* adsorbed Ru monomer on a pseudomorphic Co double layer on Cu(100): r2SCAN+rVV10 (remark: this method missed its lab check on metal adatoms; the added element's arrangement is assumed) ΔE_ads from the free atom (negative = exothermic) -5.109 eV
* Au/Au(2 ML)/Ru(0001) (single adatom, pseudomorphic film): DFT-PBEsol (remark: the same calculation in r2SCAN+rVV10 missed its lab check on metal adatoms; the adatom is metastable, as it's lower once it enters or rearranges the surface; the added element's arrangement is assumed) ΔE_ads from the free atom (negative = exothermic) -2.498 eV